Computed values

- adsorbed MoF5 on Mo(110) with preadsorbed B at 23.2 atoms/nm², slab cell with a surface area of 1.12 nm²: rev-vdW-DF2 (remark: this method missed its lab check on clean surfaces; a ligand has nearly left the adsorbed molecule; an adsorbed state may be short-lived; it may split as it lands) change in adsorption energy from the clean surface (positive if weaker) 1.82 eV